A surface Mg atom (bonded to 5 O; 2.2 Å below the adsorbate-free surface's top heavy atom) beside intact adsorbed TiCl4 on clean MgO(100) slab (coverage 0.71 × 10¹⁴ cm⁻²) was studied in r2SCAN+rVV10 (remark: a bond of the surface opens), where its shortest Mg-O bond distance equals 2.03 angstrom and its longest Mg–O bond length equals 2.07 angstrom.